DFT results

optB88-vdW gives CuGe (Immm) an electronic density of states near the Fermi level (within about 0.2 eV) of 0.328 states/eV per atom and an average v$_F$ of 8.070 10⁵ m/s.
DFT (r2SCAN) predicts that RbO$_3$I (R3m) (remark: doubtful) has an average nearest-neighbor distance of 2.070 Å and a c-axis length of 7.873 Å. Measurements on it find a = 6.413, c = 7.892 Å.
r²SCAN+D4 gives C$_{12}$H$_8$N$_2$O$_4$ (P$\bar{1}$) (at 4 GPa) (remark: doubtful) a m$_h$* (harmonic average over directions) of 4.367 m_0.
DFT (r2SCAN) predicts that SnPu$_3$ (P4mm) (+1.5% biaxial strain in the (100) plane, other dimensions held) (remark: doubtful: the result may have an error that comes from the set-up or the analysis) has a maximum atom-resolved spin moment of 5.476 μ_B.
DFT (r2SCAN) predicts that Cr3Si-type PtMo$_3$ has a volumetric mass density of 12.96 g/cm3, an average nearest-neighbor distance of 2.565 Å, a unit cell dimension a of 4.984 Å and a ⟨d$_{NN}$⟩ (Mo site, 14-fold coordination) of 2.896 Å. Experimentally, it has a = 4.989 Å (A15).
DFT (r2SCAN) predicts that Zr$_3$InC$_2$ MAX phase has a theoretical E$_{gap}$ of 0.00 eV.
hybrid DFT (HSE06) gives Fe2PtNiN (P4/mmm) (at 15 GPa) an electronic density of states near the Fermi level (within about 0.2 eV) of 0.257 states/eV per atom, a spin polarization near the Fermi level of -48.77 % and a maximum atom-resolved spin moment of 3.052 μ_B.
hybrid DFT (HSE06) predicts that Ir$_2$Pd$_3$RuSi$_3$ (Ima2) (remark: doubtful: it includes the strain energy of another functional's geometry) has a configurational energy (Amm2 ordering taken as zero) of 3.035 meV/atom.
PET-OMat-S (machine-learned potential) predicts that In$_3$Hg$_2$Au$_3$Se$_8$ (P$\bar{4}$) (remark: without LO-TO splitting) has an ω$_{max}$(Γ) of 191 1/cm.
PET-MAD-S 1.6 (machine-learned potential) gives Al$_6$ScY (P4/mmm) a bulk modulus B of 75 GPa.
rVV10 gives GeF$_4$ (C2/c) (+2% biaxial strain in the (010) plane) an energy difference ΔE with respect to the unstrained lattice of 0.845 meV/atom and an average in-plane stress (tensile positive) of 0.449 GPa.
rVV10 predicts that Al$_3$N$_2$As (R32) has a heat of formation of -0.66 eV/atom.
DFT (r2SCAN) predicts that MgSnCd$_2$O$_4$ (Imm2) has an electron effective mass of 0.67 m_0.
DFT (LDA) gives NiPd$_2$Sc (P4/mmm) (no spin) (remark: doubtful: it includes the strain energy of another functional's geometry) an E − E(FM start) of -0.44 meV per Ni atom.
DFT-PBEsol gives FePdCo$_4$ (Pmm2) (remark: without LO-TO splitting) an ω$_{max}$(Γ) of 266 1/cm.
r²SCAN+D3(BJ) gives C14H14N4O4 (P-1) (at 2 GPa) a frequency of the lowest Γ-point optical mode (negative values denote imaginary frequencies) of 87.77 1/cm.